First-principles data

r²SCAN+rVV10 run on wurtzite ZnO(0001) with a bridging hydroxyl coverage of 5.6 OH/nm², reaction O-H* + In(acac)3 → O-In(acac)2* + Hacac (first ligand exchange), A = 1.08 nm² per surface cell (remark: the polar slab has an unscreened field) finished: length of the new In-O bond in the product = 1.99 Å
r²SCAN+rVV10 run on α-cristobalite SiO₂(101) with a single-silanol density of 4.9 nm⁻², reaction O-InMe2* + N2O → O-InMe(OMe)* + N2 (oxidant's insertion; following O-H* + InMe3 → O-InMe2* + CH4; the grafted In is bonded to one O and one OH of the surface), in-plane supercell area of 1.63 nm² finished: length of the new In-O bond in the product = 2.03 Å, length of the new C-O bond in the product = 1.42 Å
r²SCAN+rVV10 run on hydroxylated bixbyite In₂O₃(111) (3.4 bridging OH nm⁻²), reaction O-In(acac)2* + H2O → O-In(OH)(acac)* + Hacac (co-reactant's ligand exchange; following O-H* + In(acac)3 → O-In(acac)2* + Hacac; the grafted In is bonded to one O and one OH of the surface), A = 1.78 nm² per surface cell finished: length of the new In-O bond in the product = 2.05 Å